RPBE gives a lone Nb ad-atom on Os(0001) (remark: the same calculation in r2SCAN+rVV10 missed its lab check on barriers) an E_d (hopping, easiest direction) of 0.500 eV.
LDA on r2SCAN+rVV10 geometries gives an orthorhombic (Pca2_1) Hf₀.₅Zr₀.₅O₂(001) ferroelectric capacitor with Mo(110) electrodes at zero bias (8 cation planes thick, ordered alloy, bcc Mo strained to fit the film, abrupt single-domain model, polarization counted from cubic fluorite, with Ti in place of the metal of the electrode's first plane at its top interface, polarized away from the top interface) (remark: not checked against measurements) a top-interface electron barrier change from the unmodified interface of -0.42 eV.
ωB97M-V//ωB97X-D3(BJ) predicts that the gas-phase conversion of GeClF₃ to GeF₄ via protonolysis by HF with release of HCl has a ΔH_rxn at 298 K of 7.3 kJ mol⁻¹, a ΔG of reaction at 100 °C and 1 bar of 10.9 kJ mol⁻¹, a ΔG of reaction at 200 °C and 1 bar of 11.9 kJ mol⁻¹, a ΔG of reaction at 300 °C and 1 bar of 13.0 kJ mol⁻¹ and a ΔG of reaction at 400 °C and 1 bar of 14.0 kJ mol⁻¹.
LAK on r2SCAN geometries predicts that an O atom (bonded to 1 In and 3 Zn; 2.54 Å from the defect) at an O vacancy holding one H (charge +1; as H on metal; the missing O was bonded to 2 In and 2 Zn; nearest metals Zn at 1.8 Å, In at 2.0 Å, In at 2.5 Å, Zn at 2.7 Å and In at 3.5 Å) in amorphous mixed oxide of indium, gallium and zinc in the atomic proportions 2:1:3 (remark: such values missed their lab check; a learned potential made the glass) has a ¹⁷O NMR quadrupolar coupling parameter C_Q of 1.41 MHz.
r2SCAN with semicore states predicts that a Ga atom (bonded to 5 O at 1.83 to 2.21 Å) in amorphous mixed oxide of indium, gallium and zinc in the atomic proportions 1:3:2 (defect-free, quenched sample 6) (remark: such values missed their lab check; a learned potential made the glass) has a nuclear quadrupole coupling constant C_Q of ⁷¹Ga of 12.3 MHz.
LAK with a full core hole on r2SCAN geometries gives an O atom (neighbours Ga at 1.85 Å (which has 4 O), Ga at 1.96 Å (5 O), Zn at 2.03 Å (4 O)) in a-GaZnO (Ga:Zn = 1:1) (defect-free, quenched sample 4, 1 eV broadening, energy scale calibrated to ZnO's measured peak) (remark: not checked against measurements; a learned potential made the glass) a σ_peak (O K-edge absorption, 1st of 2 peaks) of 1.17 Mb and an O K-edge XAS peak cross-section (peak 2 of 2) of 0.32 Mb.
LAK ΔSCF on r2SCAN geometries predicts that the nearest metal to an H on metal at interstitial H (charge -1) in amorphous mixed oxide of indium, gallium and zinc in the atomic proportions 3:1:1 (remark: not checked against measurements; a learned potential made the glass; without the cell's charged background, about 0.2 eV higher per unit of positive charge; some sites aren't minima in HSE06; some sites include a lasting rearrangement of the glass; most sites probably have a lower form) has an In 3d BE shift vs. the defect-free film's In mean (average of 18 In sites) of -0.17 eV, an In 3d CLS (min. of 18 In sites, site BE minus average In BE in the defect-free film) of -0.50 eV, a ΔBE(In 3d) relative to the In mean in the defect-free film (max of 18 In sites) of 0.13 eV, an In 3d core-level binding energy shift relative to the In average in the defect-free film, averaged over the 4 sites bonded to 4 O and 1 H of -0.10 eV and an In 3d core-level binding energy shift relative to the In average in the defect-free film, averaged over the 14 sites bonded to 5 O and 1 H of -0.19 eV.
PBEsol on r2SCAN geometries predicts that Fe migration by the vacancy mechanism in IrAl in Pm-3m (on Ir's site, paired with a vacancy of Ir) (remark: the same calculation in r2SCAN missed its lab check; may not be converged with the cell's size; an upper bound) has an activation energy of diffusion at a fixed vacancy concentration of 4.76 eV.
r2SCAN molecular dynamics gives the recoil ejection of HfF from the surface of rearranged form of amorphous HfO2 with F, then modified (added HF: 1.7 per nm²) (kick along the outward normal to the group HfF as a whole, which has 4 Hf-F and 1 Hf-O bonds to the surface and whose Hf lies 1.84 Å below the highest atom, 1.19 nm² cell at 0 K) (remark: not checked against measurements; a learned potential made the glass) a kinetic energy left in the outward centre-of-mass motion of HfF₄ once free of the surface, estimated for a recoil of 12.9 eV of 1.40 eV, a kinetic energy left in the outward centre-of-mass motion of HfF₄ once free of the surface, estimated for a recoil of 17.23 eV of 5.42 eV and a kinetic energy left in the outward centre-of-mass motion of HfF₄ once free of the surface, estimated for a recoil of 28.71 eV of 17.54 eV.
ωB97X-D3(BJ) predicts that gaseous V(NtBu)Br3 (name: tribromo(tert-butylimido)vanadium) has a zero-point energy of 3.565 eV.
DFT-PBEsol gives W at the coherent Ir(111)/Ru(0001) interface (one solute atom per 0.77 nm², matched at 1:1 surface cells, rotated by 0°, Ru strained by 0.5% and 0.5%) (remark: not checked against measurements; an idealized interface, with no sites tried inside the Ru) a min E_seg vs. substitutional solute in bulk Ir (E_seg < 0: segregation favored) of 0.16 eV.
DFT-r2SCAN predicts that Au on Zn's site in MgZnO2 in Pmc21 (an ordered alloy) has a closest gold–oxygen distance, charge state +2 of 2.05 angstrom, a displacement of Au from the lattice site in charge state +2 of 0.37 angstrom, a closest gold–oxygen distance, charge state 0 of 2.05 angstrom and a displacement of Au from the lattice site in charge state 0 of 0.56 angstrom.
DFT-r2SCAN gives a freestanding 0.2 nm (112̄0) film of Ni₂Al₃ intermetallic in P3̄m1 (1 atomic layer, 300 K, current along [0001]) (remark: not checked against measurements) a ballistic conductance normalised to width of 3.48 G₀/nm, a G_ballistic/A of 1.35 ×10¹⁵ S/m², a ratio of ballistic conductance per cross-sectional area to that of the bulk of 3.15 and a σ/σ_bulk in the constant relaxation time approximation with τ = τ_bulk of 2.43.
DD-RSH-CAM gives a silicon interstitial (Siᵢ) in ordered In₀.₂₅Al₀.₇₅P in P4̄3m (an ordered alloy) (remark: a lower state may be missing; the guest may have taken a host atom's site; this method missed its lab check) a (4+/2+) defect level above the top of the valence band of 0.70 eV, a (4+/2+) defect level below the bottom of the conduction band of 1.84 eV, a (2+/0) defect level above the top of the valence band of 1.36 eV and a (2+/0) defect level below the bottom of the conduction band of 1.19 eV.
DFT-r2SCAN predicts that an extra Zn atom in hydrogenated amorphous silicon, with 10% H (charge 0, mean over cells) (remark: a learned potential made the glass; a saddle is unconfirmed) has a total spin moment at the transition state (TS) of the hop of 0.0 Bohr magnetons, a distance from Zn to its nearest atom at the transition state of migration of 2.35 angstrom and an elastic strain energy of the glass network at the migration transition state of 1.95 eV.
DFT-r2SCAN predicts that an argon interstitial (Arᵢ) in tausonite (SrTiO₃) (remark: the guest may have taken a host atom's site) has a closest argon–titanium distance, charge state 0 of 2.40 angstrom.